Simulation summary

Compound  Space group  System  Method  Remark  Result
Li2AgBiCl6  R3  lead incorporated on the bismuth sublattice, 1 in 4  DFT-r2SCAN  -  lattice parameter a 6.663 angstrom; lattice parameter c 18.20 angstrom; doped-site bond distance d_avg, averaged over the 6 nearest neighbours 2.816 angstrom; volumetric strain based on volume per atom 0.491 %
Pt2Ni5Ga2  C2/m  -  PET-OMat-S (machine-learned potential)  -  formation energy from the elements -0.28 eV atom⁻¹
Ti2Se3  R-3c  (10-11) surface, 10.3 Å film  optPBE-vdW  -  electronic density of states near the Fermi level (within about 0.2 eV) 0.657 states/eV per atom
Bi2Te3-type In2Te3  R-3m  Nb substituting for In, 1 in 14  DFT-HSE06  doubtful: it includes the strain energy of another functional's geometry  substitution energy E_sub -0.33 eV
MnCo2Sn  Fm-3m  Ta substituting for Sn, 1 in 8  AM05  doubtful: it includes the strain energy of another functional's geometry  substitution energy E_sub -0.23 eV
WMoS2Te2  -  neutral missing sulfur atom (next to 2 Mo and 1 W) in a sheet, 36-atom cell  DFT-HSE06  doubtful  ionisation energy 4.41 eV
RaCa2As2  P-3m1  -  DFT-PBEsol  without LO-TO splitting  highest optical phonon frequency at Γ 200 1/cm
YGe  I4_1/amd  (001) surface, 10.6 Å film  DFT-r2SCAN  -  workfunction 2.56 eV